r²SCAN gives an O atom (bonded to 1 Ga and 2 Zn; 2.72 Å from the defect) at an O vacancy holding one H (charge -1; as H on metal; the missing O was bonded to 2 Ga and 1 Zn; nearest metals Ga at 1.4 Å, Ga at 1.6 Å, Zn at 1.7 Å, Zn at 3.2 Å and Zn at 3.3 Å) in Ga-Zn-O in the amorphous phase (Ga:Zn at. ratio 1:5) (remark: not checked against measurements; a learned potential made the glass; it may ionize in a larger cell; metals trap two of the electrons, and in HSE06 such forms are almost never as stable as charge +1; without the cell's charged background, about 0.2 eV higher per unit of positive charge; with the core hole its sign may differ) an initial-state O 1s binding-energy shift (relative to its element's mean in the defect-free film) of -0.39 eV and an initial-state O 1s binding-energy shift (relative to the same atom without the defect) of -0.18 eV.

PBEsol on HSE06 geometries gives Pd on C's site in C [Fd-3m] (charge 0, spin 1, about C3v symmetry, nucleus: C with 3 C at 1.50 to 1.51 Å and 1 Pd at 1.85 Å, 1.85 Å from the atom with the most spin) an isotropic ¹³C hyperfine coupling a of -3.31 MHz, an axial ¹³C hyperfine coupling b (A∥ = a + 2b) of -0.58 MHz and a net spin on the atom (in its Voronoi cell) of 0.006 electrons.

r²SCAN gives interfacial Ru in the Ir(111)/N-TiN(111) coincidence interface (N-terminated TiN) (most stable solute position, Γ = 1/1.02 atoms/nm², 16:13 interface supercell, twisted by 13.9°, TiN lattice strained 0.8% and 0.8%) (remark: an idealized interface, with no sites tried inside the TiN) a shortest Ru-N distance from the solute of 2.16 Å, a shortest Ru-Ir distance from the solute of 2.57 Å, a shortest Ru-Ti distance from the solute of 2.90 Å, a Bader charge of the Ru solute of 0.56 e and a Voronoi volume of the Ru solute of 13.6 Å³.

r²SCAN+rVV10 predicts that the reaction O-H* + O-Ta(NtBu)(NEt2)2* → (O)2Ta(NtBu)(NEt2)* + HNEt2 (later ligand exchange; following O-H* + Ta(NtBu)(NEt2)3 → O-Ta(NtBu)(NEt2)2* + HNEt2; the grafted Ta is bonded to two O and one OH of the surface) on hydroxylated monoclinic HfO2(001), with 7.6 bridging OH per nm² (slab area 1.06 nm² per cell) has a highest occupied level of the slab (before the step, relative to vacuum) of -5.24 eV, a lowest unoccupied level of the slab (before the step, relative to vacuum) of -1.85 eV and a change in the cell's outward dipole (at the transition state, from the surface before the step) of -0.02 e Å.

transition-state theory on HSE06-D3(BJ)//r²SCAN+rVV10 predicts that the ligand transfer F* + CH3OH → OCH3* + HF, which hands OCH3 to a top Zn atom (originally bonded to 4 F and 1 O) on fluorinated w-ZnO(10-10) (11.9 F/nm²) (1.34 nm^2 surface supercell) (remark: r2SCAN+rVV10 missed its lab check on barriers; a higher saddle may lie on the way; the products lie above the transition state; the surface is metastable, as it has a lower form) has a log10 of the rate of crossing the barrier in s⁻¹ (from the gas at 1 Torr, per free site, 150 °C) of 4.4, a log10 of the rate of crossing the barrier in s⁻¹ (from the gas at 1 Torr, per free site, 250 °C) of 4.0, a log10 of the rate of crossing the barrier in s⁻¹ (from the gas at 1 Torr, per free site, 350 °C) of 3.8, a log10 of the rate constant of crossing the barrier in s⁻¹ (from the adsorbed state, 150 °C) of 7.4, a log10 of the rate constant of crossing the barrier in s⁻¹ (from the adsorbed state, 250 °C) of 8.7 and a log10 of the rate constant of crossing the barrier in s⁻¹ (from the adsorbed state, 350 °C) of 9.5.

r²SCAN+rVV10//rev-vdW-DF2 predicts that the splitting of surface-bound CH3I into surface-bound CH3 and one iodine adatom on the molybdenum/silicon-terminated (110) face of tetragonal MoSi2 (remark: the same calculation in rev-vdW-DF2 missed its lab check) has an activation barrier from the adsorbed reactant of 0.74 eV and an energy of the transition state relative to the gas-phase reactant of -0.33 eV.

RPBE//rev-vdW-DF2 gives the reaction Hf(CH3O)(MeCp)2(CH3)(NH)* + H* → Hf(CH3O)(MeCp)2(NH)* + CH4* on Hf/N-terminated HfN(100) (remark: this method puts whole depositions too far uphill) a reaction energy (each species adsorbed separately) of -0.21 eV.

LAK on r²SCAN geometries predicts that an O atom (bonded to 3 Ga; 3.62 Å from the defect) at interstitial H (charge -1; as a hydroxyl; nearest metals Ga at 2.4 Å, Ga at 2.5 Å, In at 2.6 Å, Ga at 3.0 Å and Ga at 3.1 Å) in amorphous In-Ga oxide (In:Ga = 1:5) (remark: such values missed their lab check; a learned potential made the glass; metals trap two of the electrons, and in HSE06 such forms are almost never as stable as charge +1) has a quadrupole coupling C_Q of ¹⁷O of 4.42 MHz.

r²SCAN gives AlSb (space group F-43m) doped with Ge to 1.1×10²¹ cm⁻³ (6.25% substitution of Sb) (ordered neutral dopants, r2SCAN+rVV10 lattice parameters of the pristine host, spin-orbit coupling neglected) (remark: not checked against measurements) an energy of the conduction valley at L relative to the band edge (undoped host) of 0.229 eV, a change on doping in the energy of the conduction valley at L relative to the band edge of -0.016 eV, an energy of the conduction valley at Γ relative to the band edge (undoped host) of 0.626 eV and a change on doping in the energy of the conduction valley at Γ relative to the band edge of -0.052 eV.

rev-vdW-DF2 gives atomic chlorine adsorbed on suspended monolayer 2H-WS2 subjected to 4% equibiaxial tension (remark: not checked against measurements) a binding energy of the free neutral atom to the sheet (positive if bound) of 0.98 eV.

HSE06 predicts that O interstitial near the amorphous HfO2/amorphous In2O3 interface (site 1.4 Å deep on the a-In2O3 side of interface 1, coordination 2 In + 1 O for q = +2, 4 In for q = -2, EF at the a-In2O3 VBM, chemical potential from molecular O2) (remark: one site in one model; includes a wider rearrangement of the stack; the defect moves or rebonds away from this site; not converged with the cell's size; its depth differs with its charge; not checked against measurements) has a formation energy (charge +2) of -1.84 eV.

RPBE on rescaled r²SCAN geometries predicts that a free-standing 1.22 nm thick (100) film of PtAl [P213] (10 atomic layers, both faces Al/Pt-terminated and cut 0.92 Å above the next Al/Pt layer, with 4.2 O atoms/nm² adsorbed in an ordered layer on the top face) has a density of states at the Fermi level (per atom of the conductor) of 0.239 states/(eV atom).